{"compound": "beta-Ga2O3", "space_group": "C2/m", "system": "Li–Al complex (Li_Ga–Al_Ga), charge -1, spin 1/2, on the Ga site with 4 O at a mean 1.84 Å and the Ga site with 6 O at a mean 2.00 Å, about C1 symmetry, nucleus: Ga with 6 O at 1.93 to 2.09 Å, 2.01 Å from the atom with the most spin", "method": "HSE06 hybrid DFT", "remark": "the isotropic part lacks core polarization", "⁶⁹Ga A-tensor eigenvalue of least magnitude [MHz]": -66.3, "gallium-69 hyperfine parameter along the principal axis of second-strongest coupling [MHz]": -66.6, "⁶⁹Ga principal hyperfine coupling constant (largest in magnitude) [MHz]": -69.1}
{"compound": "α-GaN", "system": "Mn–In complex (Mn_Ga–In_Ga), charge +1, spin 3/2, about C1 symmetry, nucleus: Ga with 4 N at 1.93 to 1.97 Å, 3.21 Å from the atom with the most spin", "method": "HSE06 hybrid DFT", "remark": "the isotropic part lacks core polarization", "⁶⁹Ga A-tensor eigenvalue of least magnitude [MHz]": 22.6, "gallium-69 hyperfine parameter along the principal axis of second-strongest coupling [MHz]": 23.3, "⁶⁹Ga principal hyperfine coupling constant (largest in magnitude) [MHz]": 28.4}